Relaxed structures from a DFT study of these cases:
- a 2-atom Mn cluster on α-cristobalite SiO2(101) with 2.4 OSiMe3 and 2.4 OH per nm²
- a single Mn adatom on α-cristobalite SiO2(101) with 2.4 OSiMe3 and 2.4 OH per nm²
- a 3-atom Mn cluster on α-cristobalite SiO2(101) with 2.4 OSiMe3 and 2.4 OH per nm²
- a 4-atom Mn cluster on α-cristobalite SiO2(101) with 2.4 OSiMe3 and 2.4 OH per nm²
- a 5-atom Mn cluster on α-cristobalite SiO2(101) with 2.4 OSiMe3 and 2.4 OH per nm²
- a 6-atom Mn cluster on α-cristobalite SiO2(101) with 2.4 OSiMe3 and 2.4 OH per nm²

They can include metastable forms and reference structures, such as a clean host or a free molecule. Learned potentials proposed many of the starting structures, and made any amorphous part.

A slab (C12H48MnO64Si36, net moment 5 μB), relaxed in r2SCAN+rVV10 with the first 40 atoms held:
161
Lattice="12.8567 0 0 -2.0524 12.6918 0 0 0 30.6" pbc="T T F"
H 7.08 2.814 2
H 3.353 5.987 2
H -0.375 9.16 2
H 8.755 12.333 2
H 1.73 0.184 2.474
H 10.859 3.357 2.474
H 7.132 6.53 2.474
H 3.405 9.703 2.474
O 5.86 1.102 3.332
O 2.133 4.275 3.332
O 11.262 7.448 3.332
O 7.535 10.621 3.332
Si 6.589 2.542 3.355
Si 2.862 5.715 3.355
Si -0.866 8.888 3.355
Si 8.264 12.061 3.355
Si 2.254 0.294 3.843
O 9.266 0.518 3.774
Si 11.383 3.467 3.843
O 5.539 3.691 3.774
Si 7.656 6.64 3.843
O 1.812 6.864 3.774
Si 3.929 9.813 3.843
O 10.942 10.037 3.774
O 0 2.816 3.898
O 9.129 5.989 3.898
O 5.402 9.162 3.898
O 1.675 12.335 3.898
Si 5.232 0.017 4.345
O 2.383 1.84 4.29
Si 1.505 3.19 4.345
O 11.512 5.013 4.29
Si 10.634 6.363 4.345
O 7.785 8.186 4.29
Si 6.907 9.536 4.345
O 4.058 11.358 4.29
O 7.806 2.577 4.414
O 4.078 5.75 4.414
O 0.351 8.923 4.414
O 9.48 12.096 4.414
Si 9.103 1.721 4.837
Si 5.376 4.891 4.848
Si 1.648 8.068 4.841
O 10.41 2.671 4.867
O 6.682 5.845 4.868
O 2.957 9.016 4.866
Si 10.777 11.234 4.855
O -0.775 12.191 4.866
O 5.282 0.638 5.835
O 10.677 7 5.829
O 6.938 10.154 5.845
O 1.522 3.802 5.85
O 8.881 1.123 6.313
O 5.183 4.296 6.336
O 1.432 7.486 6.327
O 10.588 10.641 6.346
O 9.628 5.07 7.235
O 2.138 11.411 7.245
Si 4.856 0.191 7.326
O 0.506 1.891 7.312
Si 10.264 6.555 7.323
O 5.898 8.225 7.269
Si 6.526 9.712 7.343
Si 1.138 3.377 7.363
O 11.106 0.581 7.642
O 7.383 3.772 7.724
O 3.645 6.941 7.659
Si 9.607 1.161 7.751
Si 5.871 4.327 7.8
Si 2.147 7.527 7.772
O -0.099 10.103 7.776
Si -1.609 10.671 7.826
O 3.747 1.216 7.894
O 9.15 7.565 7.909
O 5.412 10.717 7.948
O 0.034 4.379 7.995
O 6.135 0.24 8.307
Si 12.557 0.884 8.294
O 9.692 2.669 8.335
O 2.437 3.44 8.321
Si 8.881 4.064 8.262
O 11.556 6.61 8.285
Si 5.111 7.228 8.274
O 7.795 9.767 8.336
Si 1.399 10.424 8.3
O 5.923 5.837 8.389
O 2.22 9.032 8.371
O -1.543 12.184 8.404
O 8.746 0.233 8.741
O 5.017 3.383 8.788
O 1.298 6.593 8.766
O 10.366 9.744 8.81
Si 3.653 2.515 8.853
Si -0.07 5.74 8.87
Si 9.016 8.857 8.88
Si 5.331 12.061 8.851
O 12.445 1.48 9.799
O 8.906 4.662 9.77
O 5.048 7.831 9.78
O 1.431 11.057 9.795
H 12.064 2.355 9.917
H 8.435 5.482 9.945
H 4.659 8.702 9.907
H 1.072 11.94 9.927
O 3.398 2.009 10.356
O -0.298 5.417 10.428
O 8.738 8.351 10.371
O 5.149 11.69 10.403
H 0.059 8.517 10.484
H 7.673 2.148 10.654
H 11.213 8.228 10.84
H 5.98 1.727 10.931
H 3.901 4.962 11.224
C -0.636 8.153 11.245
H 9.898 0.319 11.284
H 6.402 9.886 11.338
C 6.981 1.684 11.363
H 0.937 3.628 11.411
H 6.873 6.06 11.418
H 2.272 6.791 11.555
H 5.259 3.971 11.756
Si -0.164 6.428 11.754
Si 5.449 12.63 11.755
Si 3.183 2.663 11.874
Si 8.102 8.153 11.887
H 0.841 1.984 12.041
C 4.213 4.215 11.957
C 1.366 2.937 12.137
H 8.484 5.661 12.061
C 7.651 6.361 12.128
H 5.674 8.501 12.145
H -0.563 8.838 12.093
C 6.551 9.149 12.127
C 7.273 12.65 12.142
H 6.99 2.303 12.266
C 1.593 6.503 12.361
H 7.667 11.675 12.428
H 10.551 5.637 12.704
H 1.942 5.563 12.782
H 3.405 11.776 12.826
H 3.334 0.442 12.941
H 4.162 4.68 12.945
H 9.688 9.736 12.922
H 9.511 0.647 12.972
C 11.586 5.677 13.048
H 4.849 1.327 13.15
C 3.765 1.428 13.133
H 1.175 3.329 13.139
H 7.214 6.252 13.125
H 1.666 7.268 13.139
C 9.366 8.713 13.133
H 6.6 9.681 13.078
C 4.449 11.876 13.128
H 10.252 8.081 13.153
H 11.905 4.652 13.25
H 4.818 10.88 13.371
H 11.614 6.23 13.989
H 4.482 12.481 14.037
H 3.443 1.736 14.13
H 8.922 8.703 14.132
Mn 8.582 3.425 14.938

A slab (C12H48MnO64Si36, net moment 5 μB), relaxed in r2SCAN+rVV10 with the first 40 atoms held:
161
Lattice="12.8567 0 0 -2.0524 12.6918 0 0 0 30.6" pbc="T T F"
H 7.08 2.814 2
H 3.353 5.987 2
H -0.375 9.16 2
H 8.755 12.333 2
H 1.73 0.184 2.474
H 10.859 3.357 2.474
H 7.132 6.53 2.474
H 3.405 9.703 2.474
O 5.86 1.102 3.332
O 2.133 4.275 3.332
O 11.262 7.448 3.332
O 7.535 10.621 3.332
Si 6.589 2.542 3.355
Si 2.862 5.715 3.355
Si -0.866 8.888 3.355
Si 8.264 12.061 3.355
Si 2.254 0.294 3.843
O 9.266 0.518 3.774
Si 11.383 3.467 3.843
O 5.539 3.691 3.774
Si 7.656 6.64 3.843
O 1.812 6.864 3.774
Si 3.929 9.813 3.843
O 10.942 10.037 3.774
O 0 2.816 3.898
O 9.129 5.989 3.898
O 5.402 9.162 3.898
O 1.675 12.335 3.898
Si 5.232 0.017 4.345
O 2.383 1.84 4.29
Si 1.505 3.19 4.345
O 11.512 5.013 4.29
Si 10.634 6.363 4.345
O 7.785 8.186 4.29
Si 6.907 9.536 4.345
O 4.058 11.358 4.29
O 7.806 2.577 4.414
O 4.078 5.75 4.414
O 0.351 8.923 4.414
O 9.48 12.096 4.414
Si 9.103 1.721 4.837
Si 5.376 4.891 4.848
Si 1.648 8.069 4.839
O 10.41 2.671 4.868
O 6.681 5.845 4.868
O 2.957 9.017 4.867
Si 10.778 11.234 4.855
O -0.775 12.191 4.866
O 5.285 0.636 5.836
O 1.519 3.805 5.85
O 10.675 7 5.829
O 6.941 10.153 5.844
O 8.882 1.12 6.313
O 5.181 4.296 6.336
O 1.43 7.488 6.325
O 10.589 10.64 6.346
O 9.617 5.079 7.241
O 2.133 11.415 7.245
Si 4.852 0.195 7.326
O 0.491 1.896 7.308
Si 10.258 6.562 7.324
O 5.895 8.232 7.271
Si 6.524 9.718 7.343
Si 1.128 3.379 7.361
O 11.099 0.574 7.651
O 7.378 3.767 7.728
O 3.643 6.944 7.658
Si 9.603 1.162 7.753
Si 5.868 4.327 7.8
Si 2.145 7.531 7.77
O -0.102 10.103 7.784
Si -1.611 10.677 7.827
O 3.741 1.223 7.886
O 9.149 7.581 7.904
O 5.409 10.729 7.935
O 0.028 4.383 7.995
O 6.124 0.241 8.317
Si 12.552 0.885 8.294
O 9.697 2.675 8.324
O 2.427 3.44 8.32
Si 8.876 4.065 8.264
O 11.551 6.616 8.285
Si 5.11 7.23 8.273
O 7.789 9.777 8.341
Si 1.397 10.427 8.301
O 5.921 5.838 8.388
O 2.218 9.034 8.373
O -1.538 12.191 8.4
O 8.735 0.246 8.748
Si 3.646 2.518 8.85
O 5.008 3.389 8.789
O 1.296 6.594 8.76
O 10.362 9.757 8.815
Si -0.076 5.745 8.868
Si 9.012 8.868 8.881
Si 5.326 12.063 8.851
O 12.445 1.481 9.8
O 8.905 4.647 9.777
O 5.041 7.83 9.779
O 1.431 11.06 9.796
H 12.061 2.355 9.92
H 4.661 8.705 9.908
H 1.078 11.946 9.926
H 8.418 5.453 9.973
O 3.389 2.003 10.35
O -0.301 5.43 10.429
O 8.739 8.357 10.371
H 0.087 8.536 10.428
O 5.148 11.673 10.4
H 7.672 2.125 10.722
H 11.244 8.246 10.806
H 5.975 1.706 10.969
C -0.601 8.179 11.2
H 9.879 0.263 11.341
H 3.948 4.935 11.257
C 6.97 1.651 11.414
H 0.951 3.659 11.401
H 6.398 9.858 11.396
H 6.976 6.028 11.506
H 2.319 6.807 11.452
Si -0.117 6.464 11.733
H 5.28 3.916 11.799
Si 5.427 12.586 11.772
Si 3.175 2.648 11.872
Si 8.145 8.161 11.903
H 0.817 2.018 12.035
C 4.236 4.175 11.987
H -0.52 8.878 12.038
C 1.364 2.959 12.128
H 8.625 5.685 12.078
H 5.703 8.414 12.126
C 7.773 6.357 12.182
C 6.556 9.093 12.156
C 7.243 12.593 12.191
H 6.969 2.25 12.329
C 1.659 6.54 12.281
H 7.63 11.615 12.475
H 2.01 5.605 12.713
H 10.625 5.742 12.805
H 3.359 11.703 12.764
H 3.251 0.404 12.888
H 9.697 9.826 12.866
H 9.475 0.586 13.025
H 4.176 4.631 12.978
H 1.761 7.319 13.044
H 4.792 1.232 13.13
C 3.713 1.371 13.109
H 1.181 3.359 13.129
C 11.677 5.769 13.091
H 10.321 8.197 13.126
C 9.413 8.798 13.109
H 6.567 9.583 13.131
C 4.393 11.795 13.101
H 7.383 6.234 13.197
H 11.986 4.744 13.31
H 4.755 10.792 13.327
H 11.766 6.351 14.011
H 4.397 12.373 14.028
H 3.391 1.662 14.113
H 8.992 8.799 14.118
Mn 0.733 10.218 14.71

A slab (C12H48MnO64Si36, net moment 5 μB), relaxed in r2SCAN+rVV10 with the first 40 atoms held:
161
Lattice="12.8567 0 0 -2.0524 12.6918 0 0 0 30.6" pbc="T T F"
H 7.08 2.814 2
H 3.353 5.987 2
H -0.375 9.16 2
H 8.755 12.333 2
H 1.73 0.184 2.474
H 10.859 3.357 2.474
H 7.132 6.53 2.474
H 3.405 9.703 2.474
O 5.86 1.102 3.332
O 2.133 4.275 3.332
O 11.262 7.448 3.332
O 7.535 10.621 3.332
Si 6.589 2.542 3.355
Si 2.862 5.715 3.355
Si -0.866 8.888 3.355
Si 8.264 12.061 3.355
Si 2.254 0.294 3.843
O 9.266 0.518 3.774
Si 11.383 3.467 3.843
O 5.539 3.691 3.774
Si 7.656 6.64 3.843
O 1.812 6.864 3.774
Si 3.929 9.813 3.843
O 10.942 10.037 3.774
O 0 2.816 3.898
O 9.129 5.989 3.898
O 5.402 9.162 3.898
O 1.675 12.335 3.898
Si 5.232 0.017 4.345
O 2.383 1.84 4.29
Si 1.505 3.19 4.345
O 11.512 5.013 4.29
Si 10.634 6.363 4.345
O 7.785 8.186 4.29
Si 6.907 9.536 4.345
O 4.058 11.358 4.29
O 7.806 2.577 4.414
O 4.078 5.75 4.414
O 0.351 8.923 4.414
O 9.48 12.096 4.414
Si 9.105 1.724 4.835
Si 5.377 4.893 4.848
Si 1.649 8.068 4.839
Si 10.779 11.232 4.849
O 10.412 2.671 4.867
O 6.682 5.846 4.865
O 2.956 9.017 4.865
O -0.779 12.197 4.868
O 5.251 0.633 5.839
O 1.516 3.807 5.847
O 10.677 7.006 5.826
O 6.938 10.163 5.841
O 8.898 1.131 6.316
O 5.191 4.302 6.337
O 1.433 7.463 6.314
O 10.602 10.601 6.326
O 9.622 5.086 7.233
O 5.838 8.261 7.242
Si 4.811 0.23 7.343
Si 10.246 6.577 7.32
Si 6.488 9.737 7.335
O 2.078 11.459 7.297
O 0.48 1.951 7.365
Si 1.129 3.436 7.371
O 11.099 0.604 7.698
O 7.387 3.786 7.739
O 3.635 6.9 7.667
Si 9.593 1.186 7.766
Si 5.879 4.356 7.8
Si 2.155 7.538 7.754
O -0.101 10.053 7.828
Si -1.604 10.631 7.806
O 3.737 1.299 7.896
O 9.123 7.59 7.882
O 5.389 10.765 7.925
O 0.031 4.454 7.975
O 6.111 0.283 8.297
Si 12.577 0.867 8.27
O 9.691 2.693 8.344
O 2.424 3.508 8.324
Si 8.882 4.091 8.275
O 11.524 6.653 8.298
Si 5.099 7.243 8.261
O 2.285 9.057 8.286
O 7.747 9.771 8.342
Si 1.399 10.416 8.34
O -1.525 12.171 8.319
O 5.951 5.874 8.365
O 8.721 0.265 8.745
O 5.009 3.448 8.802
O 1.273 6.67 8.779
O 10.323 9.77 8.8
Si 5.299 12.098 8.842
Si 3.642 2.585 8.868
Si -0.085 5.801 8.873
Si 8.979 8.868 8.871
O 8.921 4.696 9.777
O 5.035 7.851 9.764
O 1.468 10.984 9.846
O 12.56 1.301 9.864
H 4.619 8.71 9.89
H 8.456 5.519 9.955
H 12.198 2.155 10.13
H 0.69 11.38 10.29
O 3.373 2.13 10.382
O -0.302 5.452 10.426
O 8.72 8.35 10.361
O 5.111 11.724 10.391
H 7.511 2.142 10.523
H -0.07 8.537 10.455
H 5.845 1.747 10.944
H 11.099 8.216 10.855
H 3.848 5.121 11.103
C -0.74 8.169 11.238
H 6.414 9.933 11.24
H 9.772 0.546 11.305
C 6.873 1.724 11.306
H 6.79 6.118 11.256
H 0.913 3.698 11.419
Mn -1.613 12.316 11.36
H 5.25 4.177 11.602
H 2.195 6.978 11.569
Si 5.364 12.686 11.737
Si -0.212 6.466 11.758
Si 3.216 2.839 11.879
C 4.213 4.412 11.851
Si 8.04 8.157 11.864
C 7.497 6.385 12.048
C 9.237 0.08 12.137
H 8.304 5.652 12.071
H -0.664 8.874 12.07
C 6.548 9.247 12.076
H 6.95 2.391 12.169
C 1.402 3.112 12.198
H 5.638 8.652 12.163
H 0.902 2.139 12.273
H 7.65 11.805 12.329
C 1.537 6.63 12.37
H 10.516 5.616 12.679
H 4.207 4.921 12.818
H 1.954 5.712 12.777
H 3.313 11.83 12.784
H 9.396 0.706 13.019
C 11.548 5.667 13.031
H 6.947 6.289 12.989
H 9.64 9.653 13.001
H 6.652 9.843 12.984
H 3.364 0.691 13.071
C 4.356 11.921 13.096
H 4.904 1.55 13.19
C 3.824 1.675 13.191
H 1.249 3.617 13.154
H 11.881 4.644 13.218
H 1.559 7.387 13.16
H 10.17 7.978 13.157
C 9.296 8.625 13.152
H 4.72 10.921 13.333
H 11.558 6.202 13.983
H 4.384 12.516 14.011
H 8.831 8.572 14.141
H 3.53 2.057 14.173

A slab (C12H48MnO64Si36, net moment 5 μB), relaxed in PBEsol with the first 40 atoms held:
161
Lattice="12.8567 0 0 -2.0524 12.6918 0 0 0 30.6" pbc="T T F"
H 7.08 2.814 2
H 3.353 5.987 2
H -0.375 9.16 2
H 8.755 12.333 2
H 1.73 0.184 2.474
H 10.859 3.357 2.474
H 7.132 6.53 2.474
H 3.405 9.703 2.474
O 5.86 1.102 3.332
O 2.133 4.275 3.332
O 11.262 7.448 3.332
O 7.535 10.621 3.332
Si 6.589 2.542 3.355
Si 2.862 5.715 3.355
Si -0.866 8.888 3.355
Si 8.264 12.061 3.355
Si 2.254 0.294 3.843
O 9.266 0.518 3.774
Si 11.383 3.467 3.843
O 5.539 3.691 3.774
Si 7.656 6.64 3.843
O 1.812 6.864 3.774
Si 3.929 9.813 3.843
O 10.942 10.037 3.774
O 0 2.816 3.898
O 9.129 5.989 3.898
O 5.402 9.162 3.898
O 1.675 12.335 3.898
Si 5.232 0.017 4.345
O 2.383 1.84 4.29
Si 1.505 3.19 4.345
O 11.512 5.013 4.29
Si 10.634 6.363 4.345
O 7.785 8.186 4.29
Si 6.907 9.536 4.345
O 4.058 11.358 4.29
O 7.806 2.577 4.414
O 4.078 5.75 4.414
O 0.351 8.923 4.414
O 9.48 12.096 4.414
Si 9.106 1.722 4.849
Si 1.65 8.067 4.848
O 10.419 2.671 4.884
Si 5.379 4.891 4.861
O 6.688 5.846 4.881
O 2.962 9.017 4.882
Si 10.781 11.232 4.86
O -0.773 12.198 4.885
O 10.685 6.995 5.841
O 5.263 0.62 5.856
O 1.51 3.801 5.862
O 6.956 10.161 5.851
O 8.888 1.133 6.34
O 1.411 7.472 6.331
O 10.594 10.607 6.347
O 5.183 4.305 6.359
O 9.657 5.062 7.275
Si 10.275 6.56 7.347
O 5.871 8.241 7.25
O 2.09 11.448 7.327
Si 4.836 0.219 7.374
O 0.501 1.934 7.398
Si 1.147 3.427 7.4
Si 6.517 9.723 7.351
O 3.644 6.9 7.625
O 11.102 0.602 7.705
O 7.395 3.793 7.741
Si 9.589 1.181 7.796
Si 5.882 4.362 7.826
Si 2.162 7.539 7.765
O -0.093 10.043 7.827
Si -1.6 10.624 7.83
O 3.762 1.291 7.938
O 9.139 7.564 7.92
O 5.404 10.744 7.944
O 0.042 4.43 8.041
O 6.132 0.264 8.348
Si 12.575 0.862 8.306
O 2.453 3.508 8.348
Si 8.882 4.088 8.32
O 11.556 6.652 8.331
Si 5.091 7.247 8.272
O 2.297 9.052 8.332
O 9.688 2.681 8.406
O 5.946 5.878 8.414
O 7.773 9.761 8.372
Si 1.399 10.413 8.378
O -1.522 12.16 8.377
O 8.743 0.246 8.798
O 1.312 6.653 8.81
O 10.35 9.751 8.845
Si 3.666 2.581 8.916
O 5.039 3.446 8.854
Si -0.058 5.794 8.928
Si 8.999 8.846 8.913
Si 5.322 12.065 8.89
O 8.893 4.678 9.834
O 4.966 7.872 9.77
H 4.56 8.752 9.847
O 12.547 1.285 9.91
O 1.435 10.966 9.897
H 8.496 5.551 9.994
H 12.191 2.151 10.179
H 0.637 11.406 10.305
O 3.39 2.131 10.434
O 8.745 8.323 10.409
O 5.143 11.638 10.436
O -0.266 5.482 10.501
H 0.125 8.62 10.517
H 7.596 2.074 10.828
H 11.277 8.297 10.925
H 5.893 1.643 11.128
C -0.549 8.241 11.303
Mn -1.502 12.341 11.297
H 2.396 6.886 11.414
H 9.839 0.261 11.486
C 6.912 1.584 11.54
H 0.995 3.763 11.54
H 4.11 4.978 11.527
H 6.412 9.855 11.552
H 7.156 5.93 11.757
Si -0.028 6.528 11.808
Si 5.379 12.514 11.854
Si 3.222 2.686 12.002
Si 8.203 8.17 11.983
H 5.735 8.271 11.984
H 5.389 3.864 12.072
C 4.34 4.162 12.23
H 8.886 5.737 12.176
H -0.46 8.941 12.151
C 6.545 8.981 12.208
H 0.839 2.139 12.294
C 1.422 3.082 12.294
C 7.989 6.352 12.349
C 1.772 6.612 12.28
C 7.19 12.526 12.309
H 6.944 2.168 12.476
H 7.596 11.531 12.542
H 2.155 5.673 12.7
H 9.685 9.986 12.833
H 3.298 11.568 12.808
H 3.112 0.396 12.909
H 10.747 5.861 13.019
H 1.899 7.4 13.042
C 9.446 8.949 13.134
C 4.341 11.666 13.146
H 9.396 0.474 13.194
H 4.744 1.076 13.169
C 3.671 1.312 13.172
C 11.829 5.827 13.216
H 10.391 8.388 13.175
H 1.288 3.538 13.289
H 4.252 4.566 13.253
H 6.445 9.315 13.255
H 4.728 10.655 13.345
H -0.751 4.776 13.397
H 7.708 6.24 13.411
H -0.834 6.391 14.144
H 4.345 12.227 14.094
H 3.385 1.595 14.199
H 9.025 8.981 14.152

A slab (C12H48MnO64Si36, net moment 5 μB), relaxed in rev-vdW-DF2 with the first 40 atoms held:
161
Lattice="12.8567 0 0 -2.0524 12.6918 0 0 0 30.6" pbc="T T F"
H 7.08 2.814 2
H 3.353 5.987 2
H -0.375 9.16 2
H 8.755 12.333 2
H 1.73 0.184 2.474
H 10.859 3.357 2.474
H 7.132 6.53 2.474
H 3.405 9.703 2.474
O 5.86 1.102 3.332
O 2.133 4.275 3.332
O 11.262 7.448 3.332
O 7.535 10.621 3.332
Si 6.589 2.542 3.355
Si 2.862 5.715 3.355
Si -0.866 8.888 3.355
Si 8.264 12.061 3.355
Si 2.254 0.294 3.843
O 9.266 0.518 3.774
Si 11.383 3.467 3.843
O 5.539 3.691 3.774
Si 7.656 6.64 3.843
O 1.812 6.864 3.774
Si 3.929 9.813 3.843
O 10.942 10.037 3.774
O 0 2.816 3.898
O 9.129 5.989 3.898
O 5.402 9.162 3.898
O 1.675 12.335 3.898
Si 5.232 0.017 4.345
O 2.383 1.84 4.29
Si 1.505 3.19 4.345
O 11.512 5.013 4.29
Si 10.634 6.363 4.345
O 7.785 8.186 4.29
Si 6.907 9.536 4.345
O 4.058 11.358 4.29
O 7.806 2.577 4.414
O 4.078 5.75 4.414
O 0.351 8.923 4.414
O 9.48 12.096 4.414
Si 9.106 1.72 4.853
O 10.42 2.672 4.893
Si 5.379 4.889 4.866
O 6.69 5.847 4.892
Si 1.649 8.064 4.855
O 2.963 9.017 4.891
Si 10.78 11.228 4.867
O -0.772 12.197 4.894
O 10.681 7.014 5.837
O 5.254 0.637 5.852
O 1.512 3.813 5.861
O 6.942 10.168 5.854
O 8.886 1.113 6.339
O 1.412 7.451 6.335
O 10.589 10.582 6.348
O 5.186 4.282 6.36
O 9.61 5.09 7.253
Si 10.233 6.591 7.338
O 5.824 8.261 7.262
O 2.053 11.459 7.312
Si 4.792 0.239 7.362
O 0.459 1.952 7.388
Si 1.11 3.446 7.395
Si 6.472 9.748 7.354
O 11.098 0.546 7.723
O 3.631 6.854 7.669
Si 9.595 1.166 7.795
O 7.393 3.741 7.771
Si 5.885 4.34 7.831
Si 2.155 7.524 7.777
Si -1.603 10.614 7.835
O 3.702 1.314 7.905
O 9.092 7.611 7.885
O -0.101 10.002 7.859
O 5.354 10.782 7.927
O -0.004 4.467 7.998
Si 12.578 0.85 8.307
Si 8.893 4.076 8.309
O 11.501 6.684 8.346
Si 5.091 7.226 8.285
O 2.32 9.052 8.311
O -1.483 12.165 8.339
O 6.08 0.306 8.351
O 9.735 2.684 8.367
O 2.4 3.534 8.373
O 5.981 5.87 8.39
O 7.718 9.796 8.395
Si 1.401 10.402 8.372
O 8.707 0.272 8.801
O 1.268 6.676 8.828
Si 3.621 2.591 8.91
O 5.003 3.451 8.855
Si -0.106 5.812 8.921
Si 8.953 8.872 8.914
O 10.308 9.78 8.856
Si 5.274 12.1 8.885
O 8.934 4.668 9.828
O 4.991 7.826 9.801
O 12.548 1.276 9.915
H 4.529 8.674 9.915
O 1.468 10.956 9.896
H 8.486 5.513 10.004
H 12.146 2.124 10.183
H 0.689 11.41 10.305
O 3.362 2.116 10.43
O 8.696 8.319 10.403
O 5.089 11.697 10.439
O -0.319 5.468 10.488
H -0.026 8.597 10.522
H 7.612 2.153 10.698
H 11.126 8.265 10.902
H 5.906 1.764 11.012
H 3.922 5.109 11.235
C -0.71 8.22 11.298
H 9.81 0.38 11.376
C 6.92 1.706 11.43
H 6.331 9.87 11.358
H 0.914 3.725 11.479
H 6.882 6.009 11.476
H 2.254 6.946 11.54
Mn -1.586 12.31 11.452
H 5.301 4.113 11.751
Si -0.178 6.509 11.817
Si 5.365 12.635 11.817
Si 8.055 8.149 11.944
Si 3.211 2.813 11.951
C 4.255 4.366 11.976
H -0.642 8.92 12.145
H 8.493 5.657 12.184
C 7.636 6.344 12.208
H 5.603 8.466 12.164
C 6.479 9.13 12.154
C 7.194 12.653 12.225
H 0.869 2.159 12.344
H 6.963 2.333 12.335
C 1.395 3.127 12.266
C 1.599 6.669 12.382
H 7.614 11.664 12.449
H 10.567 5.672 12.833
H 2.005 5.766 12.85
H 3.286 11.757 12.841
H 4.229 4.849 12.966
H 9.617 9.791 12.974
H 3.322 0.61 13.076
H 9.432 0.611 13.096
C 11.618 5.735 13.149
H 1.652 7.486 13.12
H 6.513 9.666 13.114
C 3.78 1.597 13.247
H 1.256 3.64 13.23
H 7.165 6.242 13.202
H 10.207 8.136 13.247
C 9.305 8.756 13.195
C 4.331 11.86 13.166
H 4.868 1.475 13.275
H 11.961 4.713 13.364
H 4.704 10.859 13.42
H 11.661 6.311 14.086
H 4.346 12.47 14.083
H 3.452 1.946 14.239
H 8.837 8.755 14.193

A slab (C12H48Mn2O64Si36, net moment 10 μB), relaxed in r2SCAN+rVV10 with the first 40 atoms held:
162
Lattice="12.8567 0 0 -2.0524 12.6918 0 0 0 30.6" pbc="T T F"
H 7.08 2.814 2
H 3.353 5.987 2
H -0.375 9.16 2
H 8.755 12.333 2
H 1.73 0.184 2.474
H 10.859 3.357 2.474
H 7.132 6.53 2.474
H 3.405 9.703 2.474
O 5.86 1.102 3.332
O 2.133 4.275 3.332
O 11.262 7.448 3.332
O 7.535 10.621 3.332
Si 6.589 2.542 3.355
Si 2.862 5.715 3.355
Si -0.866 8.888 3.355
Si 8.264 12.061 3.355
Si 2.254 0.294 3.843
O 9.266 0.518 3.774
Si 11.383 3.467 3.843
O 5.539 3.691 3.774
Si 7.656 6.64 3.843
O 1.812 6.864 3.774
Si 3.929 9.813 3.843
O 10.942 10.037 3.774
O 0 2.816 3.898
O 9.129 5.989 3.898
O 5.402 9.162 3.898
O 1.675 12.335 3.898
Si 5.232 0.017 4.345
O 2.383 1.84 4.29
Si 1.505 3.19 4.345
O 11.512 5.013 4.29
Si 10.634 6.363 4.345
O 7.785 8.186 4.29
Si 6.907 9.536 4.345
O 4.058 11.358 4.29
O 7.806 2.577 4.414
O 4.078 5.75 4.414
O 0.351 8.923 4.414
O 9.48 12.096 4.414
Si 9.104 1.724 4.831
Si 5.376 4.891 4.845
Si 1.649 8.066 4.839
O 10.411 2.67 4.865
O 6.68 5.845 4.865
O 2.953 9.018 4.867
Si 10.776 11.236 4.852
O -0.772 12.186 4.866
O 5.282 0.642 5.833
O 1.548 3.803 5.845
O 10.686 7 5.83
O 6.899 10.138 5.857
O 8.878 1.128 6.305
O 5.181 4.282 6.326
O 1.442 7.462 6.319
O 10.57 10.649 6.344
O 9.55 5.096 7.192
O 2.087 11.444 7.227
Si 4.819 0.224 7.317
O 0.471 1.898 7.271
Si 1.113 3.381 7.342
Si 10.22 6.565 7.314
O 5.81 8.264 7.316
Si 6.47 9.737 7.368
O 11.085 0.577 7.653
Si 9.598 1.19 7.743
O 7.361 3.735 7.752
Si 5.859 4.325 7.793
O 3.613 6.911 7.75
Si 2.118 7.505 7.782
O -0.142 10.108 7.788
Si -1.654 10.688 7.832
O 3.708 1.257 7.858
O 0.003 4.41 7.907
O 9.123 7.609 7.865
O 5.392 10.779 7.984
Si 8.862 4.081 8.25
Si 1.367 10.416 8.238
O 6.071 0.259 8.328
Si 12.541 0.904 8.28
O 9.713 2.707 8.297
O 2.373 3.441 8.35
O 5.948 5.845 8.34
O 11.48 6.583 8.32
Si 5.094 7.22 8.328
O 2.194 9.037 8.322
O 7.75 9.781 8.349
O -1.559 12.202 8.401
O 8.702 0.307 8.736
O 4.968 3.417 8.78
O 1.22 6.623 8.777
O 10.321 9.773 8.82
Si 3.616 2.533 8.854
Si -0.119 5.717 8.855
Si 8.977 8.87 8.875
Si 5.298 12.127 8.877
O 8.92 4.696 9.748
O 12.45 1.526 9.772
O 1.444 11.016 9.775
H 12.102 2.416 9.885
O 5.101 7.743 9.854
H 8.362 5.452 9.958
H 1.038 11.866 9.993
H 4.459 8.399 10.184
O 3.395 1.988 10.348
O -0.311 5.266 10.383
O 8.719 8.334 10.358
H 7.757 2.339 10.515
O 5.127 11.863 10.46
H -0.07 8.276 10.62
H 11.053 8.025 10.857
H 10.033 0.672 11.019
H 6.099 1.925 10.958
H 3.519 5.013 11.029
H 6.658 6.149 11.115
H 6.332 9.85 11.132
C 7.136 1.906 11.302
C -0.827 7.912 11.324
Mn 2.721 10.061 11.361
H 0.803 3.377 11.505
H 5.025 4.244 11.538
Si 7.7 0.176 11.711
C 3.967 4.364 11.787
Si -0.417 6.158 11.797
Si 7.983 8.121 11.833
C 9.558 0.166 11.86
Si 3.162 2.685 11.853
C 7.332 6.378 11.946
H 7.924 11.852 11.924
H 0.927 1.7 12.038
H 8.109 5.615 12.013
H 1.994 6.633 12.069
C 6.594 9.334 12.055
H 7.218 2.565 12.172
C 1.334 2.704 12.179
H -0.786 8.569 12.197
H 10.217 5.191 12.256
H 5.69 8.833 12.412
H 3.905 4.887 12.744
C 1.206 6.212 12.696
H 9.844 0.701 12.77
C 11.16 5.258 12.803
H 6.873 10.085 12.795
H 6.729 6.296 12.856
H 3.708 0.56 12.981
H 11.509 4.236 12.978
C 3.971 1.614 13.134
H 5.057 1.694 13.122
H 1.533 5.244 13.072
H 9.684 9.428 13.06
H 1.126 3.01 13.207
H 10.032 7.702 13.205
C 9.233 8.439 13.175
H 3.76 12.188 13.15
C 4.848 12.237 13.267
H 5.196 11.236 13.526
H 1.099 6.889 13.551
Mn 1.534 10.326 13.652
H 10.973 5.717 13.775
H 7.118 0.211 14.107
H 3.625 1.9 14.131
H 8.721 8.42 14.142
